Computed values

* bare β-Si₃N₄ (0001) surface, C atom (in C5H5; bonded to H and 2 C; one of 4 alike) of reacted MgCp2 (split into C5H5Mg (on N and Si) and C5H5 (on Si)), coverage 0.67 per nm²: r2SCAN ΔSCF on r2SCAN+rVV10 geometries (remark: not checked against measurements; the surface is metastable, as it has a lower form; other products may be lower) core-level C 1s binding-energy shift (relative to C bonded to H, 2 C and Mg in gaseous MgCp2) -0.41 eV, initial-state part of the C 1s shift (relative to C bonded to H, 2 C and Mg in gaseous MgCp2) 0.56 eV, final-state (screening) part of the C 1s shift (relative to C bonded to H, 2 C and Mg in gaseous MgCp2) -0.97 eV
* surface-hydroxylated m-HfO₂(001) (7.6 OH_br/nm²), C atom (in C9H21O3Ti; bonded to 3 H and C; one of 6 alike) of the adsorbed product of the step O-H* + Ti(OiPr)4 → O-Ti(OiPr)3* + iPrOH, coverage 0.95 per nm²: PBEsol ΔSCF on r2SCAN+rVV10 geometries (remark: not checked against measurements; the product may have lower forms) core-level C 1s binding-energy shift (relative to C bonded to 3 H and C in gaseous Ti(OiPr)4) -0.40 eV
* bare Si₀.₅Ge₀.₅(100) in the p(2×2) buckled-dimer reconstruction, C atom (in C8H13Pt; bonded to 3 H and Pt; C-Pt 2.06 Å) of reacted Pt(MeCp)Me3 (split into C8H13Pt (on Ge and Si) and CH3 (on Si)), coverage 0.82 per nm²: PBEsol ΔSCF on r2SCAN+rVV10 geometries (remark: not checked against measurements; one random arrangement of the alloy; other products may be lower) core-level C 1s binding-energy shift (relative to C bonded to 3 H and Pt in gaseous Pt(MeCp)Me3) -0.38 eV
* bare Cu(100) surface, C atom (in C6H16NSi; bonded to H, N and 2 C; one of 2 alike) of reacted SiH3(NiPr2) (split into C6H16NSi (on Cu) and H (on Cu)), coverage 0.99 per nm²: PBEsol ΔSCF on r2SCAN+rVV10 geometries (remark: not checked against measurements; other products may be lower; the hole is probably overscreened in this small cell) core-level C 1s binding-energy shift (relative to C bonded to H, N and 2 C in gaseous SiH3(NiPr2), after adding the adsorbate-free surface's work function) -1.18 eV
* germanium (100) surface (2×1) whose dimers each carry one hydrogen atom and one OH group, with all the groups on the same side of the row, C atom (in C6H18N3Zr; bonded to 3 H and N; one of 6 alike) of the adsorbed product of the step O-H* + Zr(NMe2)4 → O-Zr(NMe2)3* + HNMe2, coverage 0.78 per nm²: HSE06 ΔSCF on r2SCAN+rVV10 geometries (remark: not checked against measurements; the product may have lower forms) core-level C 1s binding-energy shift (relative to C bonded to 3 H and N in gaseous Zr(NMe2)4, a mean over 8 such atoms) -0.54 eV
* a-SiO₂ with OH coverage of 4.1 nm⁻², C atom (in C12H33HfN4; bonded to 3 H and N; C-N 1.44 Å; one of 3 alike) of reacted Hf(NEtMe)4 (turned into C12H33HfN4 (with H from the slab, on O)), coverage 0.69 per nm²: PBEsol ΔSCF on r2SCAN+rVV10 geometries (remark: not checked against measurements; one small patch, and a learned potential made the glass; the surface is metastable, as it has a lower form; other products may be lower) core-level C 1s binding-energy shift (relative to C bonded to 3 H and N in gaseous Hf(NEtMe)4, a mean over 4 such atoms) -0.78 eV
* Ru(0001), with a quarter layer of O in hcp hollows (2×2), C atom (bonded to 3 H and Al) of intact adsorbed AlMeCl2, coverage 0.99 per nm²: PBEsol ΔSCF on r2SCAN+rVV10 geometries (remark: not checked against measurements; the hole is probably overscreened in this small cell) core-level C 1s binding-energy shift (relative to C bonded to 3 H and Al in gaseous AlMeCl2, after adding the adsorbate-free surface's work function) -1.39 eV
* 4H-SiC with SiO₂ films on its polar faces, C atom (bonded to 1 P at 1.80 Å and 3 Si at 1.91 to 1.92 Å; bonded to the added P; 1.4 Å into the 4H-SiC from the interface at the Si face (0001) of 4H-SiC) at a Si dangling bond (backed by three C) with P in place of the Si (charge +1; spin moment 1 μB; 0.9 Å into the 4H-SiC from the interface at the Si face (0001) of 4H-SiC) in a stack: HSE06 ΔSCF (remark: atoms' shifts narrowly missed their lab check; one small model of the interface; the mean of any spin-split line) core-level C 1s binding-energy shift (relative to the mean line inside the 4H-SiC without the defect) 1.34 eV
* clean NiSi(010) slab (Miller indices referred to the Pnma cell with b shortest), C atom (bonded to 3 H and C; one of 2 alike) of intact adsorbed AlMe2(OiPr), coverage 0.44 per nm²: r2SCAN ΔSCF on r2SCAN+rVV10 geometries (remark: not checked against measurements; the thin slab distorts; the surface is metastable, as it has a lower form; at best metastable, as a reacted form is lower) core-level C 1s binding-energy shift (relative to C bonded to 3 H and C in gaseous AlMe2(OiPr), after adding the adsorbate-free surface's work function) -0.52 eV, initial-state part of the C 1s shift (relative to C bonded to 3 H and C in gaseous AlMe2(OiPr), after adding the adsorbate-free surface's work function) 1.24 eV, final-state (screening) part of the C 1s shift (relative to C bonded to 3 H and C in gaseous AlMe2(OiPr), after adding the adsorbate-free surface's work function) -1.76 eV
* Mo(110)-(2×1) with 0.5 ML of O in threefold hollow sites, C atom (bonded to H, N and 2 C; one of 2 alike) of intact adsorbed SiH3(NiPr2), coverage 0.89 per nm²: PBEsol ΔSCF on r2SCAN+rVV10 geometries (remark: not checked against measurements; at best metastable, as a reacted form is lower; the hole is probably overscreened in this small cell) core-level C 1s binding-energy shift (relative to C bonded to H, N and 2 C in gaseous SiH3(NiPr2), after adding the adsorbate-free surface's work function) -0.20 eV
* a-Ta₂O₅ with OH coverage of 4.7 nm⁻², C atom (in C8H19N2Ta; bonded to 3 H and C; one of 5 alike) of the adsorbed product of the step O-H* + O-Ta(NtBu)(NEt2)2* → (O)2Ta(NtBu)(NEt2)* + HNEt2 (earlier: Ta(NtBu)(NEt2)3 binds at O-H and loses NEt2 as HNEt2), coverage 0.79 per nm²: HSE06 ΔSCF on r2SCAN+rVV10 geometries (remark: not checked against measurements; one small patch, and a learned potential made the glass; the surface is metastable, as it has a lower form; the product may have lower forms) core-level C 1s binding-energy shift (relative to C bonded to 3 H and C in gaseous Ta(NtBu)(NEt2)3, C-C 1.53 Å) -0.59 eV
* bare amorphous Al₂O₃ substrate, C atom (in C5H7O2; bonded to H and 2 C) of reacted acetylacetone (enol) (split into C5H7O2 (on Al) and H (on O)), coverage 0.90 per nm²: HSE06 ΔSCF on r2SCAN+rVV10 geometries (remark: not checked against measurements; one small patch, and a learned potential made the glass; other products may be lower) core-level C 1s binding-energy shift (relative to C bonded to H and 2 C in gaseous Hacac) 0.43 eV
* pristine anatase TiO₂(101), C atom (in C5HF6O2; bonded to O and 2 C; one of 2 alike) of reacted hexafluoroacetylacetone (enol) (split into C5HF6O2 (on Ti) and H (on O)), coverage 0.86 per nm²: r2SCAN ΔSCF on r2SCAN+rVV10 geometries (remark: not checked against measurements; other products may be lower; less sure, as electrons probably drifted into a level that the hole pulls down) core-level C 1s binding-energy shift (relative to C bonded to O and 2 C in gaseous Hhfac, a mean over 2 such atoms) -1.49 eV, final-state (screening) part of the C 1s shift (relative to C bonded to O and 2 C in gaseous Hhfac, a mean over 2 such atoms) -1.55 eV
* pristine GaAs(110), C atom (in C2H5; bonded to 3 H and C) of reacted GaEt3 (split into C4H10Ga (on As) and C2H5 (on Ga)), coverage 0.74 per nm²: PBEsol ΔSCF on r2SCAN+rVV10 geometries (remark: not checked against measurements; other products may be lower) core-level C 1s binding-energy shift (relative to C bonded to 3 H and C in gaseous GaEt3) -1.06 eV
* surface-hydroxylated m-ZrO₂(001) (7.5 OH_br/nm²), C atom (in C9H24N3Zr; bonded to 3 H and C; one of 3 alike) of the adsorbed product of the step O-H* + Zr(NEtMe)4 → O-Zr(NEtMe)3* + HNEtMe, coverage 0.93 per nm²: HSE06 ΔSCF on r2SCAN+rVV10 geometries (remark: not checked against measurements; the product may have lower forms) core-level C 1s binding-energy shift (relative to C bonded to 3 H and C in gaseous Zr(NEtMe)4) -0.44 eV
* fluorinated bixbyite In₂O₃(111) with a bridging fluorine density of 3.4 × 10¹⁴ cm⁻², C atom (in C5HF6O2; bonded to H and 2 C) of reacted hexafluoroacetylacetone (enol) (split into C5HF6O2 (on In) and H (on O)), coverage 0.56 per nm²: r2SCAN ΔSCF on r2SCAN+rVV10 geometries (remark: not checked against measurements; other products may be lower) core-level C 1s binding-energy shift (relative to C bonded to H and 2 C in gaseous Hhfac) -1.33 eV, initial-state part of the C 1s shift (relative to C bonded to H and 2 C in gaseous Hhfac) -0.10 eV, final-state (screening) part of the C 1s shift (relative to C bonded to H and 2 C in gaseous Hhfac) -1.23 eV
* fluorinated bixbyite Y2O3(111), with 3.1 bridging F per nm², C atom (in C2H3O2; bonded to 3 H and C) of reacted acetic acid (split into C2H3O2 (on Y) and H (on O)), coverage 0.52 per nm²: PBEsol ΔSCF on r2SCAN+rVV10 geometries (remark: not checked against measurements; other products may be lower) core-level C 1s binding-energy shift (relative to C bonded to 3 H and C in gaseous AcOH) -1.18 eV
* bare C54-phase TiSi₂(001), C atom (bonded to H and 2 C, and to Si of the surface) of intact adsorbed RuCp2, coverage 0.64 per nm²: RPBE ΔSCF on r2SCAN+rVV10 geometries (remark: not checked against measurements; the thin slab distorts; the surface is metastable, as it has a lower form; partly dissociated, with a bond stretched by over 18%; a bond of the surface opens) core-level C 1s binding-energy shift (relative to C bonded to H, 2 C and Ru in gaseous RuCp2, after adding the adsorbate-free surface's work function) -2.16 eV
* silicon (100) surface (2×1) whose dimers each carry one hydrogen atom and one OH group, with all the groups on the same side of the row, C atom (in a molecule with no bond to the surface; bonded to 3 H and C; one of 2 alike) of intact adsorbed acetone, coverage 0.85 per nm²: PBEsol ΔSCF on r2SCAN+rVV10 geometries (remark: not checked against measurements; the surface is metastable, as it has a lower form; at best metastable, as a reacted form is lower) core-level C 1s binding-energy shift (relative to C bonded to 3 H and C in gaseous acetone) -0.34 eV
* aluminum nitride (AlN), C_N-Ge_Al pair, charge -2, atom: C with 3 Al at 1.92 to 1.93 Å and 1 Ge at 1.96 Å, part of the defect: HSE06 ΔSCF on r2SCAN geometries (remark: such values missed their lab check) core-level C 1s binding-energy shift (relative to C on N's site at charge -1) 0.32 eV